{"compound": "the reaction CH* → C* + H* on Ru/Si-terminated CsCl-type RuSi(110)", "method": "optB88-vdW//rev-vdW-DF2", "remark": "the same calculation in rev-vdW-DF2 missed its lab check; the surface itself rearranges", "activation barrier relative to the adsorbed reactant [eV]": 1.00}
{"compound": "CH3CH(a) → CH3C(a) + H(a) on the Mo(110) facet", "method": "r2SCAN+rVV10//rev-vdW-DF2", "remark": "the same calculation in rev-vdW-DF2 missed its lab check", "activation barrier relative to the adsorbed reactant [eV]": 0.17}